Computed values

LaRuGeSi [Cmcm] was studied in PBEsol, where its PBEsol temperature derivative of pressure at constant volume and 300 K equals 2.94 MPa/K.